crystal; symmetry; system; method; remark; result
sphalerite-structure ZnS:Mg (50 at.% of cations); -; cell and ions relaxed to zero stress, single Zn₂₄Mg₂₄S₄₈ SQS cell; r²SCAN; not checked against measurements; unit-cell parameter a 5.526 Å
HCOOH* → HCO* + OH* on CH₃/Ru(0001) (CH₃ precoverage = 5.9 nm⁻²); -; lateral cell area: 1.02 nm²; r²SCAN+rVV10//rev-vdW-DF2; the same calculation in rev-vdW-DF2 missed its lab check on clean surfaces' barriers; "transition-state energy relative to the adsorbed reactant 0.28 eV; transition-state energy relative to that on the clean surface, both referenced to the gas phase 0.26 eV"
Mo(110) bearing 0.5 ML O at threefold hollow sites in a (2×1) arrangement; -; "band of the in-plane vibration of H bonded to three Mo (mixed with the up-and-down vibration of H bonded to three Mo; the higher in wavenumber of 2 such; one mode per cell) at the reacting site after the step N2H4 → NHNH2* + H* (N2H4 dissociates at a bond to H), A_cell = 1.1 nm²"; GGA-PBEsol; "not checked against measurements; the product may have lower forms"; integrated IR absorption intensity per cell, polarised along the surface normal 0.5 km/mol
reaction Sc(Me-amd)Cp2* → Sc(Me-amd)(Cp)* + (Cp)* on Al/Sc-terminated Al3Sc(111) precovered with 2.5 CH3CH(CH2)CH3 per nm²; -; 2.03 nm² cell, Me-amd: N,N'-dimethylacetamidinate; RPBE//rev-vdW-DF2; "the barrier may be far too high, as the path may not begin at the reactant's lowest pose; the barrier may be far too high, as the top wasn't joined to the reactant; any barrier to entering the layer is left out; no saddle, as the path falls straight to the products"; maximum energy along the proposed reaction path, relative to the gas-phase reactant 2.60 eV
SiO₂/4H-SiC(11-20); -; "C atom (bonded to 4 Si at 1.84 to 1.91 Å; bonded to the added Si; 2.3 Å into the 4H-SiC from the interface) at Si on C's site (charge +4; 2.4 Å into the 4H-SiC from the interface) in a stack"; HSE; "one small model of the interface; includes a wider rearrangement of the stack; atoms move off their sites"; ground-state intrinsic atomic orbital charge q_IAO of C -1.05 e
Si(100)-(2×1), with one Cl on each dimer atom; -; one impact of a neutral 5 eV Cl atom, incident along the normal, on a line that passes 1.91 Å from Si 1.2 Å below the top and 0.14 Å from Si 2.5 Å below the top, slab at 0 K, at the moment of the greatest force on the projectile; PBEsol on r²SCAN geometries; "not checked against measurements; one trajectory, not a mean"; potential energy with respect to the substrate at rest and the projectile at infinite separation 1.53 eV
cubic yttrium sesquioxide; Ia-3; Ge-N pair (Ge_Y–N_O), most stable geometry for each charge state; r²SCAN; not checked against measurements; "lowest eigenvalue of the elastic dipole tensor in charge state 0 (positive for lattice expansion) -10.6 eV; P2 (q = 0), elastic dipole tensor eigenvalue with P1 ≤ P2 ≤ P3 (positive for expansion) -9.9 eV; largest eigenvalue of the defect force-dipole tensor at charge 0 (positive when the defect expands the lattice) -5.6 eV"
cubic scandium sesquioxide; -; O vacancy (V_O), net spin moment: 0 μB for charge 0, 1 μB for charge -1; DD-r²SCAN; such values missed their lab check; "relaxation energy in charge state 0, from the equilibrium geometry of charge state -1 0.85 eV; Huang–Rhys factor in charge state 0, starting from the geometry of charge state -1 15; effective phonon frequency ħΩ for charge state 0 in the 0/-1 configuration coordinate diagram 46 meV; relaxation energy in charge state -1, from the equilibrium geometry of charge state 0 0.72 eV; Huang–Rhys factor in charge state -1, starting from the geometry of charge state 0 14; effective phonon frequency ħΩ for charge state -1 in the 0/-1 configuration coordinate diagram 42 meV"
bare Au(111); -; "C atom (in C3H9Si; bonded to 3 H and Si; one of 3 alike) of the adsorbed product of the step SiMe3(NMe2) → SiMe3* + NMe2*, coverage 0.86 per nm²"; RPBE ΔSCF on r²SCAN+rVV10 geometries; "not checked against measurements; the real surface's full reconstruction is left out; the product may have lower forms"; core-level C 1s binding-energy shift (relative to C bonded to 3 H and Si in gaseous SiMe3(NMe2), after adding the adsorbate-free surface's work function) -1.05 eV
bare Al(111); -; "surface Al atom (bonded to 8 Al, and to Pt of the adsorbate; level with the adsorbate-free surface's top heavy atom) beside reacted Pt(MeCp)Me3 (split into C3H9Pt (on Al) and C6H7 (on Al)), coverage 0.91 per nm²"; RPBE ΔSCF on r²SCAN+rVV10 geometries; "its lab check passed, but had no case like this; other products may be lower"; "Al 2p3/2 core-level binding energy relative to EF (calibrated against one experimental peak) 72.84 eV; Al 2p3/2 chemical shift referenced to the substrate's own Al 2p3/2 line 0.19 eV"
gaseous Cr(CO)4(N2); -; name: tetracarbonyl(dinitrogen)chromium; PBE0-D3(BJ)//ωB97X-D3(BJ); not checked against measurements; "vertical electron affinity (VEA) 1.74 eV; adiabatic electron affinity 2.04 eV; VDE (anion) 2.23 eV"
zincblende gallium monophosphide; F-43m; N-Si pair (N_P–Si_Ga), charge -1, Cs symmetry, local vibrational mode: the 2nd highest of 8; HSE06 at r²SCAN's lattice; -; harmonic frequency calculated in the 64-atom host supercell with one k-point 591 cm^-1
I abstraction from adsorbed SiI₃OC(CH₃)(CHC(CH₃)(O)) to give adsorbed SiI₂OC(CH₃)(CHC(CH₃)(O)) and adsorbed I on the Ni/Si-terminated NiSi(010) surface (axes b < a < c); -; -; harmonic transition-state theory on RPBE//rev-vdW-DF2; "a lower, chelated state may have been missed; the barrier may be too low, as DFT didn't follow the whole path; it probably has a faster way to split; may include a sideways shift of the top layer, which this method favours"; "base-10 logarithm of the forward reaction rate constant in s⁻¹ at 200 °C 9.2; base-10 logarithm of the forward reaction rate constant in s⁻¹ at 300 °C 9.9; base-10 logarithm of the forward reaction rate constant in s⁻¹ at 400 °C 10.3"
β-Si₃N₄(10-10) with 4.5 × 10¹⁴ NH₂/cm² and 4.5 × 10¹⁴ NH/cm²; -; "etch step (*N)2SiF2 + HF(g) → (*N)SiF3 + *NH (HF breaking the Si-N back bond; once the site has reacted with 1 HF), 1.32 nm² slab model"; r²SCAN+rVV10; charges from the smooth valence density; "combined Bader charge at the saddle point of the atoms originally in the gas phase -0.22 e; Σq_Bader (gas-derived atoms, products adsorbed) -0.39 e"
HCOOH* + F* → HCOO* + HF* on Rh(111) (9.9 F/nm² precoverage); -; lateral cell area: 1.01 nm²; optB88-vdW//rev-vdW-DF2; "the same calculation in rev-vdW-DF2 missed its lab check on clean surfaces' barriers; only an estimate, as no saddle converged; the clean surface's value is doubtful; it binds differently on the clean surface"; transition-state energy relative to that on the clean surface, both referenced to the gas phase 0.80 eV
amorphous-Al₂O₃/bixbyite-In₂O₃(001) stack; -; "O atom (bonded to 3 Al at 1.78 to 2.06 Å; 2.2 Å from the defect's centre; 5.4 Å into the amorphous Al2O3 from the other interface) at interstitial H (charge +1; 4.2 Å into the amorphous Al2O3 from the interface) in a stack"; PBEsol ΔSCF on HSE06 geometries; "atoms' shifts narrowly missed their lab check; one small model of the interface; includes a wider rearrangement of the stack; includes this model's interface dipole"; "core-level O 1s binding-energy shift (relative to the mean line inside the bixbyite In2O3 without the defect) 1.43 eV; initial-state part of the O 1s shift (relative to the mean line inside the bixbyite In2O3 without the defect) 0.12 eV; final-state (screening) part of the O 1s shift (relative to the mean line inside the bixbyite In2O3 without the defect) 1.31 eV"